1. aqueous [AsO2(HO2)2]⁻, distorted tetrahedral, singlet, ligand bound by 2 O, protonated at O ×2; ligand, in any protonation state: peroxide: B3LYP-D4/C-PCM with no outer waters bond length from As to the ligand's O 1.831 Å, bond length from As to oxo 1.648 Å